First-principles data

Within optB86b-vdW, CsK8Br [I4/mmm] is found to have a formation enthalpy of -0.3 eV per atom.

Within r2SCAN+U, orthorhombic copper nickel titanium oxide (Cu2NiTiO4) [Pbcm] is found to have a largest local moment of 1.67 Bohr magnetons, a spontaneous magnetization of 0.00 T and an energy gain of the FM state over the most stable alternative spin configuration of -3 meV per magnetic atom.

Within r²SCAN, monoclinic intermetallic K3Ag2 [C2/c] is found to have a room-temperature resistivity of 42 μΩ-cm.

Within a learned potential, at 300 K with vibrations, on a structure that the potential relaxed and DFT didn't, cubic magnesium nickel arsenide (Mg6Ni16As7) [Fm-3m] is found to have a V(300 K) from an ML potential including phonons of 13.14 Å^3/atom.

Within r2SCAN+U, monoclinic Ni4VO8PF2 [P21] is found to have a bulk modulus B0 of 86 GPa.

Within DD-RSH-CAM with spin-orbit coupling, orthorhombic GeS [Cmc21] is found to have a calculated difference between the lowest direct and fundamental band gaps (E_dir − Eg) in DD-RSH-CAM of 0.58 eV.

tetragonal Be2GeSiN4 [I-42m] was studied in DD-r2SCANH with spin-orbit coupling, where its offset of the lowest direct gap above the band gap computed with DD-r²SCANH equals 0.00 eV.

Within r²SCAN, cubic iron cobalt aluminum silicide (Fe4Co4Al5Si3) [P-43m] is found to have a formation enthalpy of -0.4 eV per atom.

Within r²SCAN, WNiB2 [Pmma] is found to have a bulk modulus B0 of 312 GPa.

Within r2SCAN+rVV10, orthorhombic RhSiSe [Pbca] is found to have a formation enthalpy of -0.7 eV per atom.

zincblende GaAs [F-43m] (carriers: electrons) was studied in a thermal average over PBEsol's bands (fitted to HSE06's), where its HSE06 conductivity effective mass of electrons equals 0.069 m_0.

tetragonal tantalum nitride (Ta3N4) [I-4m2] was studied in r2SCAN+rVV10, where its mass density equals 13.19 g/cm³, its energy above the convex hull of competing phases equals 99 meV atom⁻¹, its atomization energy per atom equals 7.58 eV per atom and its density of states at the Fermi level equals 0.17 per eV per atom.